First-principles data

HSE06 on r2SCAN+rVV10 geometries predicts that a CuInP2S6-type monolayer of CuAlP2Se6 (relaxed from a polar start, dipole pointing up) (remark: not checked against measurements; another form is lower than the polar one) has an out-of-plane 2D polarization (positive upward) of 4.66 pC/m and an electrostatic potential step (vacuum above minus below) of 0.527 V.